DFT results

When Ga2Al2PAs3 (space group Pmm2) is calculated with WC, the ΔEf is -0.4 eV atom⁻¹. We ran HSE on neutral antisite sulfur on the rhenium sublattice (site 1 of 2) in Mo3Re2S7Te3 (space group Cm) (30-atom cell, chemical potentials of the pure elements) (remark: doubtful: it includes the strain energy of another functional's geometry) and found that its defect formation enthalpy ΔHf is 3.1 eV. We ran HSE on neutral O in an interstitial position (O_i) in intermetallic Sr4Mg3 (space group P6/mmm) (Mg-rich limit, 42-atom supercell) (remark: doubtful: it includes the strain energy of another functional's geometry) and found that its defect formation enthalpy ΔHf is -5.5 eV. We ran HSE on intermetallic W2NiIr3Co2 (space group Pm) (remark: doubtful: the cells may be in different spin or electronic states, so their differences needn't come from the stated change) and found that its density of states N(E) averaged over approximately EF ± 0.4 eV is 0.447 states/eV per atom and its energy of mixing ΔE_mix (reference states: WIr2Co and WNi2Co, both in space group Ama2) is 167.8 meV/atom. When the zirconium rhodium arsenide ZrRhAs (space group F-43m) is calculated with HSE, the length of lattice vector a is 6.043 Å, the mass density is 8.100 g/cc, the mean nearest-neighbour (NN) spacing is 2.617 Å and the average bond length from As to its 4 closest atoms is 2.617 Å. When a neutral N vacancy in Ca9Bi3N2 (space group P-3m1) (28-atom cell) is calculated with GGA-PBEsol, the density of states N(E) averaged over approximately EF ± 0.4 eV is 0.505 states/eV per atom. We ran HSE on a neutral vacant Se site (Vac_Se) in scandium selenide Sc5Se4 (space group I4/m) (Sc-rich limit, 27-atom supercell) (remark: doubtful: it includes the strain energy of another functional's geometry) and found that its defect formation enthalpy ΔHf is 1.4 eV. When Cd incorporated on the Nb sublattice (Cd_Nb) in D022 NbPd3 (1 out of 9) is calculated with SevenNet-0 (machine-learned potential), the ΔE_sub is 0.2 eV. We ran HSE on intermetallic FePtNi4 (space group P2/m) and found that its calculated band-gap energy is 0.0 eV. When intermetallic MoFe2Pt3 (space group P4/mmm) is calculated with PBEsol+DMFT, the largest local d moment surviving at long times in the paramagnet is 2.660 Bohr magnetons and the largest instantaneous d-electron local moment is 2.858 Bohr magnetons. When the (100) surface of TaGa2Al (space group I4/mmm) (3.8 Å film) is calculated with HSE (remark: doubtful: it includes the strain energy of another functional's geometry), the surface energy is 1.9 J m-2. When CdHg4STe4(100) (space group Imm2) (4.5 Å slab) is calculated with HSE, the calculated band-gap energy is 2.1 eV. When a neutral vacant Ge site (Vac_Ge) (next to 2 Ge and 8 Ti) in titanium tungsten germanide Ti4WGe3 (space group C2/c) (32 atoms/cell) is calculated with SCAN+rVV10, the density of states N(E) averaged over approximately EF ± 0.4 eV is 0.811 states/eV per atom. We ran SCAN on TiSiGe (space group Fdd2) and found that its density of states N(E) averaged over approximately EF ± 0.4 eV is 0.355 states/eV per atom. When Au incorporated on the Ag sublattice (Au_Ag) in AgCu2SbSe4 (space group I-42m) (1 out of 4) is calculated with r²SCAN, the length of lattice vector a is 5.838 Å, the unit cell dimension c is 11.32 Å, the mean dopant–neighbour distance over the 4 closest atoms is 2.600 Å and the ΔV/V (per-atom volumes) is -0.201 %. We ran GGA-PBEsol on a neutral vacant Ag site (Vac_Ag) (site 3 of 7) in silver gallium germanide Ag14GaGe (space group Amm2) (32 atoms/cell) and found that its density of states N(E) averaged over approximately EF ± 0.4 eV is 0.294 states/eV per atom.